DFT results

triclinic Ni₈RuPt₂ (P1̄) by r2SCAN meta-GGA => volume 11.9 Å³/atom
tetragonal YTiCo₂ (P4/mmm) by r2SCAN meta-GGA (remark: metallic, and in good metals electrons carry most of the heat) => bulk over shear modulus 1.75, longitudinal sound speed 5.35 km/s, transverse sound speed 3.05 km/s, mean sound speed 3.38 km/s, Debye temperature 399 K, minimum lattice thermal conductivity 1.0 W/(m K)